Computed values

hybrid DFT (HSE06) run on Mo3Zn [Pm-3n], neutral O interstitial, 32-atom cell finished: mean density of states in a window of roughly ±0.4 eV centred on E_F = 0.464 states/eV per atom
hybrid DFT (HSE06) run on Co₄Pd [R3̄m], (101̄1) surface plane, slab thickness = 4.4 Å (remark: doubtful: the cells may be in different spin or electronic states, so their differences needn't come from the stated change) finished: mean density of states in a window of roughly ±0.2 eV centred on E_F = 0.277 states/eV per atom, DOS spin polarization near E_F = -19.09 %, largest single-site spin moment (m_max) = 2.311 μB
PBEsol+DMFT run on CuO [P4₂/mmc], oxygen-site silicon (Si_O), 1/16 substitution finished: max. long-lived d moment (PM state) = 0.833 μB, largest instantaneous d-electron local moment = 0.942 μB
DFT (PBEsol) run on NbAu6Ni [P4/mmm] finished: average volume per atom = 16 Å³/atom
DFT (r2SCAN) run on Pt3Sn [P63/mmc], (0001) surface, 9.2 Å film finished: nearest-neighbor distance averaged over all atoms = 2.807 angstrom, slab thickness between the outermost nuclei = 7.123 angstrom, minimum atomic pair distance r_min = 2.799 angstrom
v2-sregTM run on Ti4ZnInN2 [P-6m2] finished: mean density of states in a window of roughly ±0.4 eV centred on E_F = 0.469 states/eV per atom
PBEsol+U run on VAlF₅ [Immm] finished: largest single-site spin moment (m_max) = 2.807 μB
optB88-vdW run on Li₂TlCl₃, (010)-cut slab, ~8 Å thick, indexed on the ordered crystal's axes, outermost Tl replaced by Cs finished: electron affinity (EA) = 1.9 eV